[PBEsol+U] F6 Mg1 Rh1 (No. 148): strongest IR peak position = 581 cm⁻¹, infrared intensity IIR of the strongest IR-active phonon = 1036 km/mol, infrared intensity sum = 2534 km/mol, frequency of the highest polar LO mode = 670 cm⁻¹
[r2SCAN+rVV10] Cl7 Dy2 K1 (No. 14): phonon contribution to the Helmholtz free energy (T = 50 K) = 27 meV atom⁻¹, phonon contribution to the Helmholtz free energy (T = 100 K) = 22 meV atom⁻¹, phonon contribution to the Helmholtz free energy (T = 200 K) = 0.0 meV atom⁻¹, phonon contribution to the Helmholtz free energy (T = 298 K) = -34 meV atom⁻¹, phonon contribution to the Helmholtz free energy (T = 600 K) = -180 meV atom⁻¹, phonon contribution to the Helmholtz free energy (T = 1000 K) = -433 meV atom⁻¹